[DFT (PBEsol)] α-cristobalite SiO2(101) slab bearing 4.9 single silanols (≡Si-OH) per square nanometer of surface, band of the O-H stretch of hydrogen-bonded OH bonded to Si (the higher in wavenumber of 2 such; one mode per cell) at the reacting site after the step O-Ru(EtCp)* + N2H4 → O-Ru(NHNH2)* + EtCpH (earlier: Ru(EtCp)(dmpd) binds at O-H and loses dmpd as Hdmpd; dmpd = 2,4-dimethylpentadienyl), 1.6 nm² per periodic cell (remark: such values missed their lab check in r2SCAN+rVV10; the product may have lower forms): harmonic normal-mode frequency = 3181 cm^-1